Task: estimate the RPBE result for a cluster of 3 Mg atoms on the bare RuO2(110) surface (unreacted with the surface) (remark: the same calculation in r2SCAN+rVV10 missed its lab check; rests on an intact structure that is metastable against reacting with the surface; the slab's magnetism may be an artefact).
Answer: E(heaped or upright) − E(flat-lying) 1.74 eV

Task: estimate the RPBE result for Pt_4 on θ-TaN(0001) terminated by 1 ML NH at the next N sites (unreacted with the surface) (remark: the same calculation in r2SCAN+rVV10 missed its lab check; a lower flat form between the capping groups may have been missed; another search's cluster is lower in this method; a larger cell may hold a lower, longer shape; rests on an intact structure that is metastable against reacting with the surface; an idealized termination).
Answer: E(heaped or upright) − E(flat-lying) -0.08 eV

Q: What does r²SCAN+rVV10 give for a 5-atom Bi cluster on bare CoSi2(111), ending in a Si-Co-Si trilayer (unreacted with the surface) (remark: this method missed its lab check; a larger cell may hold a lower, longer shape)?
A: The E(heaped or upright) − E(flat-lying) is 0.61 eV.

Task: estimate the PBEsol result for a 3-atom Pd cluster on bare rutile TiO2(110) (unreacted with the surface) (remark: the same calculation in r2SCAN+rVV10 missed its lab check; depends on the slab's thickness).
Answer: E(heaped or upright) − E(flat-lying) 0.25 eV

Q: What does r²SCAN+rVV10 give for a cluster of 4 Mn atoms on the bare ZrN(100) surface (unreacted with the surface) (remark: this method missed its lab check)?
A: The E(heaped or upright) − E(flat-lying) is 0.54 eV.

Task: estimate the PBEsol result for a 2-atom Ru cluster on hydroxylated monoclinic HfO2(-111), with 2.3 terminal OH and 2.3 bridging OH per nm² (unreacted with the surface) (remark: the same calculation in r2SCAN+rVV10 missed its lab check; rests on an intact structure that is metastable against reacting with the surface).
Answer: E(heaped or upright) − E(flat-lying) 0.95 eV

Q: What does rev-vdW-DF2 give for a 3-atom Ta cluster on monolayer MoTe2 (unreacted with the surface) (remark: the same calculation in r2SCAN+rVV10 missed its lab check; rests on an intact structure that is metastable against reacting with the surface)?
A: The E(heaped or upright) − E(flat-lying) is 0.77 eV.

Task: estimate the rev-vdW-DF2 result for a 3-atom Ni cluster on monolayer 1T-PtSe2 (unreacted with the surface) (remark: the same calculation in r2SCAN+rVV10 missed its lab check; rests on an intact structure that is metastable against reacting with the surface).
Answer: E(heaped or upright) − E(flat-lying) 0.75 eV